| crystal | case | theory | remark | average Ti polar off-centering along a [Å] | average Ti polar off-centering along b [Å] | avg. Ti polar shift ∥ c [Å] |
|---|---|---|---|---|---|---|
| TiO2 in the rutile structure with Ti partially replaced by Be and W (1 and 1, respectively, in 16 formula units) | stress-free P1 cell, most stable atomic arrangement found, axes from the ideal rutile unit cell (a ≤ b) | LDA | not checked against measurements; the rutile cell is partly reconstructed; the rutile cell can't hold a distortion that may lower it; undoped rutile TiO2 comes out much too soft; includes local shifts around the defects | 0.018 | 0.018 | 0.005 |
| superlattice built from repeated rutile TiO2/HfO2 (100) bilayers | layers 7 and 1 cation planes thick, unstressed P2 cell, in the ideal rutile frame | PBEsol | not checked against measurements; the rutile cell can't hold a distortion that may lower it; functionals disagree on whether it's polar; undoped rutile TiO2 comes out much too soft | 0.000 | 0.000 | 0.092 |
| perovskite cell of 8 BaTiO3 units with co-substitution of 1 Ti by In and 1 O by F | most favorable arrangement found, cell and ions relaxed, space group P1, referred to pseudo-cubic axes a ≤ b ≤ c | r²SCAN+rVV10 | not checked against measurements; includes local shifts around the defects | 0.095 | 0.120 | 0.069 |
| TiO2 in the rutile structure with Ti partially replaced by Ga and Mo (2 and 1, respectively, in 16 formula units) | lowest-energy ordering among those sampled, stress-free, SG Fmm2, parent rutile axes labelled so that a ≤ b | LDA | not checked against measurements; functionals disagree on whether it's polar; undoped rutile TiO2 comes out much too soft; includes local shifts around the defects | 0.000 | 0.000 | 0.010 |
| Ga/V co-substituted anatase TiO2 with 1 Ga and 1 V on the Ti sublattice per 16 f.u. | lowest in energy of the arrangements tried, cell shape and volume relaxed, space group P1, parent anatase cell axes with a ≤ b | r²SCAN+rVV10 | not checked against measurements; includes local shifts around the defects | 0.006 | 0.003 | 0.001 |